Simulation summary

- Cu2GeS2Te (Imm2), (100) surface, 5.9 Å film: HSEsol (remark: doubtful: it includes the strain energy of another functional's geometry) surface energy σ 0.49 J m-2
- CsNiC2N2Cl (I4/mmm, tetragonal), Cu_Ni defect (next to 4 C), on 1 of 4 sublattice sites: DFT-r2SCAN (remark: doubtful) net spin magnetisation per cell 2.999 μB
- LaY2Fe8Ni (R3m, rhombohedral): DFT-PBEsol (remark: doubtful: the average over energy may be far from the value at the Fermi level itself, and can even change the other way) N(E) within ~0.4 eV of E_F 1.082 states/eV per atom
- Yb4Ni8Sn3Pb (P4/mmm): DFT-PBEsol calculated band gap E_g 0.00 eV
- NaIn2GaF6 (Fm-3m), neutral In-on-Ga antisite, 40-atom cell, from the pure elements: r2SCAN+SOC formation energy 0.82 eV
- Sc5CuSe6S2 (R3m): DFT-r2SCAN ΔE_f -1.79 eV/atom
- (010)-oriented NaLiZnSe2 surface (C2/m, monoclinic), 6.1 Å slab: DFT-HSE06 surface energy σ 0.50 J m-2
- FeIr5 (Cmmm, orthorhombic), Vac_Ir^{×} defect (site 2 of 3), 48-atom supercell: DFT-r2SCAN N(E) within ~0.4 eV of E_F 0.938 states/eV per atom, spin polarisation in the vicinity of the Fermi level 2.10 %, net spin magnetisation per cell 0.975 μB, highest spin moment of any atom 3.312 μB
- Ti3TlC (Pm-3m, cubic): PBEsol+DMFT highest long-lived on-site d-electron moment in the paramagnetic (PM) phase 0.195 μB, maximum short-time (τ = 0) d-shell moment 1.613 μB, m*/m_band 1.269
- (11-20)-oriented BaGeAs surface (P-6m2, hexagonal), 13.7 Å slab: r2SCAN+SOC electron work function 3.32 eV
- ordered Ag3In0.25Al0.75 (P4/mmm, tetragonal), N_i^{×} defect, 32-atom simulation cell, with respect to the elemental phases: PET-OMAD-S (machine-learned potential) formation energy 1.15 eV
- Sc5Co2Ag (Fmmm, orthorhombic), Ag_Co^{×} defect, 32-atom simulation cell, with respect to the elemental phases: DFT-PBEsol formation energy 0.58 eV
- β-HgS, Ti_Hg defect, on 1 of 27 sublattice sites: PBEsol+DMFT highest long-lived on-site d-electron moment in the paramagnetic (PM) phase 1.503 μB, maximum short-time (τ = 0) d-shell moment 1.934 μB
- Au3In2Bi (Cmcm, orthorhombic): SevenNet-l3i5 (machine-learned potential) min. optical phonon freq. at Γ (imag. as negative) 36.48 cm⁻¹
- Sc2SbBi (R-3m, rhombohedral), Bi_Sb^{×} defect, 28-atom supercell: DFT-HSE06 N(E) within ~0.4 eV of E_F 0.132 states/eV per atom
- Ta2Ti3WRu6 (Immm): DFT-r2SCAN mean separation ⟨d⟩ between titanium and its 8 closest neighbors 2.699 Å
- CaSn4Se6 (Cmm2): DFT-r2SCAN N(E) within ~0.4 eV of E_F 0.376 states/eV per atom
- LaAuZnAs2 (P3m1, trigonal): DFT-PBEsol V/N 22.0 A^3/atom
- MnPd8 (I4/mmm, tetragonal): DFT-PBEsol unit cell dimension a 8.200 Å, lattice parameter c 3.864 Å
- Ge2Si13As (P1, triclinic), large pair separation: DFT-HSE06 calculated largest gap near E_F 0.700 eV, calculated HOMO-LUMO energy gap ΔE_HL 0.000 eV
- (110)-oriented TiVMoCo surface (P4mm, tetragonal), 6.4 Å slab: DFT (LDA) (remark: doubtful: it includes the strain energy of another functional's geometry) surface energy σ 2.76 J m-2
- MgBeCdSe3 (Cc, monoclinic): DFT-r2SCAN calculated band gap E_g 2.51 eV
- MgRu4FeGa2 (P4/mmm, tetragonal), Mg_Ga^{×} defect (8-fold site), 32-atom simulation cell, with respect to the elemental phases: DFT-r2SCAN (remark: not the ground state; doubtful: it includes the strain energy of another functional's geometry) formation energy 1.44 eV
- ordered AuN2Te0.5Se0.5 (P1, triclinic): rev-vdW-DF2 ΔE_f 0.01 eV/atom
- SrIn5 (P6/mmm, hexagonal), O_i^{×} defect, 36-site supercell, μ_Sr at the Sr-rich limit: DFT-r2SCAN (remark: doubtful) formation energy -2.88 eV
- ordered Bi2S2.5Se0.5 (C2/m, monoclinic): DFT-PBEsol (remark: doubtful) CBM effective mass 0.18 m₀
- Hf2WSi2 (P4/mbm, tetragonal): optPBE-vdW (remark: doubtful: it includes the strain energy of another functional's geometry) ΔE_f -0.64 eV/atom
- Ca2Pt2GaSn3 (Cm, monoclinic): DFT-PBEsol K_0 74 GPa
- Ta5In (C2/m, monoclinic), substitutional vanadium impurity at the tantalum site (site 1 of 3), on 1 of 20 sublattice sites: DFT-r2SCAN N(E) within ~0.4 eV of E_F 0.819 states/eV per atom
- 1T-SnS2, Ca_Sn defect, on 1 of 9 sublattice sites: HSE06+D3(BJ) (remark: doubtful: the cells may be in different spin or electronic states, so their differences needn't come from the stated change) calculated largest gap near E_F 1.676 eV; vs measured: undoped SnS2 (berndtite, P-3m1): band gap = 2.1 eV
- Sc3Ga4Ge2 (P-62m, hexagonal): PET-MAD-S 1.6 (machine-learned potential) (remark: without LO-TO splitting) highest optical phonon frequency at Γ 249 cm⁻¹
- AuCuIn2Te4 (I-42m), Hg substituting for Au, 1 in 5: revTPSS calculated HOMO-LUMO energy gap ΔE_HL 0.000 eV